DFT results

hydroxylated monoclinic ZrO2(-111) surface with a bridging OH density of 4.5 nm⁻², reaction OH* + MeSO3H → O3SMe* + H2O (surface group's replacement), surface cell area 1.33 nm²
functional: rev-vdW-DF2//r²SCAN+rVV10
remark: not checked against measurements; the product isn't quite the equation's
net reaction energy including product desorption, from separated reactants to separated products: -1.56 eV
ΔE_rxn from the separated reactants to the adsorbed products, prior to desorption: -1.75 eV
desorption energy of the gaseous product: 0.19 eV

a-HfO2 with a surface OH coverage of 6.7 per nm², reaction Hf(NMe2)4 → HfC8H24N4(H)* (in which the surface's O-H bond parts, with what it took from the surface in brackets; Hf(NMe2)4 = tetrakis(dimethylamido)hafnium) at a full inhibitor layer of 3-hexyne (bound by hexyne + H* → C6H11*; 2.5 per nm²), A = 1.19 nm², P = 10 Pa
functional: transition-state theory on optB88-vdW//r²SCAN+rVV10
remark: not checked against measurements; a product has no bond to the surface, and might desorb; one patch of a glass that a learned potential made; the product can fall back, so it assumes a further step that takes 1 s; with estimated vibrations
log10 of net reaction events per site per second at 150 °C, disregarding competing reactions: -15.0
log10 of net reaction events per site per second at 250 °C, disregarding competing reactions: -16.1
log10 of net reaction events per site per second at 350 °C, disregarding competing reactions: -16.9

Mo(110) (clean surface), Mo(CO)6 adsorbed on a full inhibitor layer of acetylacetone (enol) (bound by Hacac → C5H7O2* + ½ H2; 3.3 per nm²), less one molecule per cell,, 1.54 nm² surface unit cell
functional: rev-vdW-DF2//r²SCAN+rVV10
remark: not checked against measurements
energy of molecular adsorption, with negative values meaning bound: -0.41 eV

bare Cu(111), tricarbonyl(trimethylenemethane)ruthenium adsorbed on a full inhibitor layer of trichloro(propyl)silane (bound by Si(nPr)Cl3 → SiC3H7Cl2* + Cl*; 2.0 per nm²), less one molecule per cell,, 1.48 nm² cell, gas at 10 Pa
functional: transition-state theory on optB88-vdW//r²SCAN+rVV10
remark: not checked against measurements; with estimated vibrations
log10 θeq of the intact molecule at 250 °C, neglecting reactions: -6.9

alpha-quartz silica, silicon-site gold, charge 0, spin 1/2, about C1 symmetry, nucleus: Si with 4 O at 1.60 to 1.65 Å, 4.81 Å from the atom with the most spin
functional: DD-PBE0 on HSE06 geometries
remark: the isotropic part lacks core polarization
Si-29 contact hyperfine constant: 18.3 MHz
²⁹Si anisotropic hyperfine parameter b (with A∥ = a + 2b): -0.33 MHz

α-alumina [R-3c], aluminum-site arsenic, N_defect = 1E+20 cm-3, zero defect charge
functional: r²SCAN + T-matrix and Boltzmann transport
remark: this method missed its lab check
lattice thermal conductivity perpendicular to the c axis at 300 K: 29.4 W m⁻¹ K⁻¹
κL ∥ c at 300 K: 29.9 W m⁻¹ K⁻¹

hydrogenated amorphous silicon carbon nitride (SiCN:H) with 39 at.% H (model composition Si36N22C28H54), reaction Si-N + HBr → Si-Br + H-N of one molecule with one Si-N bond, at one 1.79 Å bond picked for a low product, with the attacked Si bonded to 4 N, and the leaving N to 3 Si at angles of 112° and 127° to the bond, with the molecule beside it, before it reacts
functional: r²SCAN+rVV10
remark: the glass is a bond-switching model
net charge on the attacked Si by Bader partitioning: 3.09 e
Bader charge on the leaving N atom: -2.32 e
partial charge (Bader) on the molecule's Br: -0.13 e
Bader charge on the transferred H atom: 0.14 e

cubic Y2O3 [Ia-3], N on O's site, charge +3, spin 1, about C1 symmetry, nucleus: Y with 5 O at 2.15 to 2.38 Å and 1 N at 2.45 Å, 2.45 Å from the atom with the most spin
functional: r²SCAN on HSE06 geometries
remark: this charge is never the stable one
Voronoi spin population of the atom: 0.023 electrons